Calculated properties

When FeSr2O3Cl (No. 129) is calculated with PBEsol, the unit-cell parameter a is 3.879 angstrom, the c-axis lattice parameter is 14.29 angstrom, the density is 4.859 g cm⁻³, the average nearest-neighbor distance is 2.243 angstrom, the minimum distance from Fe to its nearest neighbors is 1.905 angstrom and the distance from iron to the furthest atom in its first coordination sphere is 1.963 angstrom. Experimentally, it has a = 3.92, c = 14.297 Å.

We ran PBE on BiNiLu (No. 216) (lattice parameters set to LuNiSb values) and found that its B0 is 112 GPa.

When GaSbSe2Te (No. 160) is calculated with PBEsol+D3, the lowest zone-center optical phonon frequency (negative if imaginary) is 62.75 cm^-1.

We ran PBE on InCaRbP2 (No. 115) (-2.4% biaxial strain parallel to (001)) and found that its volume is 34.1 Å3/atom.